Calculated properties

* monoclinic ZrO2 (space group P21/c), Fe on Zr's site, charge -2, spin 2, about C1 symmetry, nucleus: Fe with 6 O at 2.09 to 2.34 Å, part of the defect and with the most spin: DFT-HSE06 net spin on the atom (in its Voronoi cell) 3.742 electrons, net s spin on the atom (in its PAW sphere) 0.014 electrons, net p spin on the atom (in its PAW sphere) 0.016 electrons, net d spin on the atom (in its PAW sphere) 3.664 electrons
* amorphous In-Ga-Zn oxide (In:Ga:Zn = 3:1:1), O atom (bonded to 3 In and 1 Zn at 2.03 to 2.30 Å), defect-free, quenched sample 7: LAK on r2SCAN geometries (remark: such values missed their lab check; a learned potential made the glass) quadrupole coupling C_Q of ¹⁷O 3.36 MHz
* Si (space group Fd-3m), interstitial As at the perfect 60° dislocation, Burgers vector 1/2⟨110⟩, line along ⟨110⟩, glide plane (111), core structure: glide set, with a 5/7 ring and its core atoms paired along the line, one defect per 15.4 Å of line: DFT-r2SCAN (remark: this method missed its lab check) binding energy to the dislocation (positive if they attract, Fermi level 0.21 eV above the valence band) 3.07 eV, binding energy to the dislocation (positive if they attract, Fermi level 0.34 eV above the valence band) 2.94 eV
* bare TiO<sub>2</sub>(110) in the rutile structure, ordered monolayer of the sulfonic acid C18H38O3S (R-SO3H → RSO3* + H*, R = octadecyl, H* on a surface anion), 2.61 molecules per nm², 1 per cell: r2SCAN+rVV10 on rev-vdW-DF2 geometries (remark: not checked against measurements; sensitive to the slab's thickness) reaction energy per molecule (from the uncoated surface and the gas, negative if favourable) -3.82 eV
* CF<sub>3</sub>C(O)CHC(CF)O* dissociating to CF<sub>2</sub>C(O)CHC(CF)O* + F* on Al/Cu-terminated η2-CuAl(001) (b < c < a): harmonic transition-state theory on RPBE//rev-vdW-DF2 log10 of the forward rate constant in s⁻¹ (200 °C) 8.4, log10 of the forward rate constant in s⁻¹ (300 °C) 9.1, log10 of the forward rate constant in s⁻¹ (400 °C) 9.7, log10 of the backward rate constant in s⁻¹ (300 °C, per site at unit coverages) -0.3
* third intermediate in the aqueous cleavage of the Si-Si bond of SiF3-SiH2SiH3 (a cluster model of silicon) by F⁻, 3 further explicit waters, etchant at 1 mol/L, associative path; at this point: with the bond broken and a new group on the center: B3LYP-D4/C-PCM Si-Si distance (bond to the leaving group) 6.062 Å, Si-O distance (new bond) 1.701 Å, angle between the new bond and the bond to the leaving group 2 degrees
* m-HfO<sub>2</sub>, Ca replacing Hf complexed with a vacancy on the O sublattice, charge +1, spin 1/2, on the O site with 3 Hf at a mean 2.08 Å, about C1 symmetry, nucleus: O with 3 Hf at 2.02 to 2.15 Å, 2.93 Å from the atom with the most spin: r2SCAN on HSE06 geometries (remark: this charge is never the stable one) quadrupole coupling eQVzz/h of ¹⁷O -0.94 MHz, net spin on the atom (in its Voronoi cell) 0.031 electrons
* Aurivillius-phase SrBi<sub>2</sub>Ta<sub>2</sub>O<sub>9</sub> (space group Cmc2<sub>1</sub>, #36), Cu replacing Bi: DFT-HSE06 (remark: less sure for a partly filled d or f shell; a charge may not be stable; the host's gap is unsure; this method missed its lab check) transition level above valence band (+4/+3) 0.49 eV, transition level below conduction band (+4/+3) 3.27 eV, transition level above valence band (+3/0) 0.98 eV, transition level below conduction band (+3/0) 2.77 eV, transition level above valence band (0/-1) 1.12 eV, transition level below conduction band (0/-1) 2.64 eV
* hexagonal La<sub>2</sub>O<sub>3</sub>, Ge replacing La complexed with N replacing O, charge +1, spin 1/2, on the O site with 4 La at a mean 2.39 Å, about C1 symmetry, nucleus: La with 6 O at 2.36 to 2.69 Å and 1 N at 2.73 Å, 2.73 Å from the atom with the most spin: DFT-HSE06 (remark: this charge is never the stable one) net spin on the atom (in its Voronoi cell) 0.015 electrons, net s spin on the atom (in its PAW sphere) 0.001 electrons, net p spin on the atom (in its PAW sphere) 0.006 electrons, net d spin on the atom (in its PAW sphere) 0.003 electrons, net f spin on the atom (in its PAW sphere) 0.002 electrons
* amorphous In-Zn oxide (In:Zn = 5:1), O atom (neighbours In at 2.16 Å (which has 5 O), In at 2.21 Å (6 O), In at 2.27 Å (6 O), In at 2.29 Å (6 O)), defect-free, quenched sample 4, 1 eV broadening, energy scale calibrated to ZnO's measured peak: r2SCAN with a full core hole (remark: such values missed their lab check; a learned potential made the glass) onset of the O K-edge absorption (where the cross-section reaches 0.25 Mb) 531.50 eV, centroid of the O K-edge absorption (over 528 to 548 eV) 538.00 eV, peak energy of the O K-edge absorption (1st of 3 peaks) 533.4 eV, peak energy of the O K-edge absorption (2nd of 3 peaks) 537.6 eV, peak energy of the O K-edge absorption (3rd of 3 peaks) 543.8 eV
* (101) surface of α-cristobalite SiO<sub>2</sub> with 4.9 Q³ silanols/nm², band of the antisymmetric N-C stretch of CH3 bonded to N (mixed with the rock of CH3 bonded to N; the lower in wavenumber of 2 such; one mode per cell) at the reacting site after the step O-HfCl3* + Me2NNH2 → O-HfCl2(NHNMe2)* + HCl (earlier: HfCl4 binds at O-H and loses Cl as HCl), 1.6 nm² cell: r2SCAN+rVV10 (remark: not checked against measurements; the product may have lower forms) infrared intensity (per cell, field normal to the surface) 4.7 km/mol
* gaseous MgH(NEt2), name: (diethylamido)hydridomagnesium: ωB97M-V//ωB97X-D3(BJ) (remark: not checked against measurements; the ion is at best metastable) adiabatic electron affinity -0.03 eV, anion vertical detachment energy 0.73 eV
* Nb (space group Im-3m), Cl trapped at a vacancy, Cl next to 5 Nb, including the vacancy's formation, Cl taken from Cl2 gas: PBEsol on rescaled r2SCAN geometries (remark: not checked against measurements) solution energy (without zero-point energy) 0.89 eV, solution energy (with zero-point energy from r2SCAN) 0.91 eV
* the gas-phase protolysis GeCl3I + HI → GeCl2I2 + HCl: ωB97M-V//ωB97X-D3(BJ) reaction enthalpy at 298 K -6.8 kJ/mol, Gibbs energy of reaction at 100 °C and 1 bar -6.8 kJ/mol, Gibbs energy of reaction at 200 °C and 1 bar -6.5 kJ/mol, Gibbs energy of reaction at 300 °C and 1 bar -6.1 kJ/mol, Gibbs energy of reaction at 400 °C and 1 bar -5.8 kJ/mol
* surface reaction NH<sub>3</sub>_ads → NH<sub>2</sub>_ads + H_ads on Ir(111) with 9.7 × 10¹⁴ cm⁻² of preadsorbed O, 1.03 nm² cell: r2SCAN+rVV10//rev-vdW-DF2 (remark: the same calculation in rev-vdW-DF2 missed its lab check on clean surfaces' barriers; the barrier may be too high, as the path starts above the reactants' lowest state; the layer rearranges into a higher form than its reference, and a lower one may exist; the search may have missed a lower arrangement of the layer) energy of the transition state relative to the gas-phase reactant 0.54 eV, energy of the transition state less that on the clean surface, both relative to the gas 0.61 eV
* interstitial F in non-crystalline In-Ga oxide of metal ratio In:Ga = 2:1: HSE06 (relaxed in HSE06) (remark: a learned potential made the glass; not checked against measurements; a lower hop is often missed; one hop doesn't show how mobile it is) standard deviation over sites of the lowest single-hop barrier (charge -1, F moves to another place) 0.53 eV
* Ti5Si3 (space group P63/mcm), B trapped at a vacancy of Ti, the lowest of the inequivalent Ti sites, B next to 1 Si and 8 Ti, one Si atom moved from its own site to a site of Ti, including the vacancy's formation, B taken from α-rhombohedral B, removed Ti referred to the pure element: r2SCAN+rVV10 on rescaled r2SCAN geometries (remark: not checked against measurements; a site further from the vacancy may bind it more) solution energy (without zero-point energy) 2.87 eV
* CaAg2 (space group Imma): r2SCAN+SOC + Boltzmann transport (remark: the same calculation in r2SCAN missed its lab check) phonon-limited resistivity at 373 K (along a) 7.35 μΩ cm, phonon-limited resistivity at 373 K (along b) 13.6 μΩ cm, phonon-limited resistivity at 373 K (along c) 10.4 μΩ cm, phonon-limited resistivity at 373 K (averaged over directions) 9.80 μΩ cm
* CaCu<sub>9</sub>Cd<sub>2</sub> (space group P4/mbm, #127), r2SCAN structure: LAK + Boltzmann transport with a constant relaxation time (remark: the same calculation in r2SCAN missed its lab check on Hall coefficients for a constant mean free path) ordinary weak-field Hall coefficient at 295 K (negative if electron-like) (field along a) -1.33 ×10⁻¹⁰ m³/C, ordinary weak-field Hall coefficient at 295 K (negative if electron-like) (field along c) -2.23 ×10⁻¹⁰ m³/C, ordinary weak-field Hall coefficient at 295 K (negative if electron-like) (averaged over directions) -1.63 ×10⁻¹⁰ m³/C
* non-crystalline In-Zn oxide of metal composition In:Zn = 2:1, Zn atom (bonded to 4 O; 3.97 Å from the defect) at an O vacancy (charge +2; the missing O was bonded to 3 In and 1 Zn; nearest metals Zn at 2.1 Å, In at 2.4 Å, In at 2.5 Å, In at 3.0 Å and Zn at 3.7 Å): DFT-r2SCAN (remark: such values missed their lab check; a learned potential made the glass; includes a lasting rearrangement of the glass) quadrupole coupling C_Q of ⁶⁷Zn 24.0 MHz, field-gradient asymmetry η 0.57
* aqueous cleavage of the Si-O bond of Si(CH<sub>2</sub>OH)(OH)<sub>2</sub>-OSiH<sub>3</sub> (a cluster model of a low-k film or a silane's monolayer) by HF with H<sub>3</sub>O⁺, 3 further explicit waters, etchant at 1 mol/L, its parts already together, associative path: ωB97M-V/SMD//B3LYP-D4 (remark: this method missed its lab check) gas-phase electronic part of the Gibbs energy barrier at 25 °C -43.1 kJ/mol, continuum solvation part of the Gibbs energy barrier at 25 °C 17.0 kJ/mol, zero-point part of the Gibbs energy barrier at 25 °C 15.0 kJ/mol, thermal enthalpy part of the Gibbs energy barrier at 25 °C -3.9 kJ/mol, entropic (-TΔS) part of the Gibbs energy barrier at 25 °C 62.4 kJ/mol
* the reaction RhCl2* → RhCl* + Cl* on Al/Rh-terminated RhAl(110) precovered with 5.9 AlCl per nm², 1.01 nm² cell: optB88-vdW//rev-vdW-DF2 (remark: this method puts whole depositions too far uphill; the layer rearranges into a higher form than its reference, and a lower one may exist; an adsorbed state may be short-lived) reaction energy (each species adsorbed separately) -2.65 eV
* wurtzite AlN, W replacing Al, net spin 3 μB at charge 0 and 4 μB at charge -1: r2SCAN + one-dimensional multiphonon theory with HSE06 coupling (remark: the spin is unsure; depends on where the coupling is taken; such values missed their lab check badly, and real capture can be far faster) direct multiphonon capture cross-section at 300 K (electron capture at charge 0) 1.8e-14 cm²
* gaseous SiCl2(C2H4), name: dichloro(ethylene)silicon: G0W0@ωB97X-D3(BJ)//ωB97X-D3(BJ) (remark: not checked against measurements) binding energy of occupied level 12 (counted from the highest, with levels of like energy grouped) 20.1 eV, binding energy of occupied level 13 (counted from the highest, with levels of like energy grouped) 24.5 eV, binding energy of occupied level 14 (counted from the highest, with levels of like energy grouped) 25.4 eV, binding energy of occupied level 15 (counted from the highest, with levels of like energy grouped) 26.2 eV